## AlAuSe₂ (space group #72), Al-site vacancy (V_Al)
r2SCAN+rVV10 with HSE06 band edges results
zero-phonon line (ZPL) for electron capture at q = -2: 0.86 eV
relaxation energy for electron capture in charge state -2: 0.28 eV
average phonon energy ⟨ħω⟩ for electron trapping at a defect of charge -2: 20 meV
lower bound on the Huang–Rhys factor S for electron capture in charge state -2: 14.1
classical barrier for nonradiative electron capture in the -2 charge state: 0.31 eV
PL peak position for radiative electron capture by the -2 charge state: 0.58 eV

## caesium hexachlorogermanate (Cs₂GeCl₆) (space group #225), Cs-site vacancy (V_Cs)
r2SCAN+rVV10 with HSE06 band edges results
zero-phonon line (ZPL) for electron capture at q = 0: 1.89 eV
relaxation energy for electron capture in charge state 0: 1.46 eV
average phonon energy ⟨ħω⟩ for electron trapping at a defect of charge 0: 30 meV
lower bound on the Huang–Rhys factor S for electron capture in charge state 0: 48.5
classical barrier for nonradiative electron capture in the 0 charge state: 0.03 eV